DFT results

We ran HSE on Li on Ga's site in wurtzite GaN (P63mc) (charge -1, spin 1/2, about C3v symmetry, nucleus: Ga with 4 N at 1.94 to 1.95 Å, 4.37 Å from the atom with the most spin, mean of 6 alike) (remark: the isotropic part lacks core polarization) and found that its ⁶⁹Ga isotropic hyperfine coupling is -6.78 MHz and its dipolar hyperfine coupling T(⁶⁹Ga) (A∥ = A_iso + 2T) is 0.80 MHz.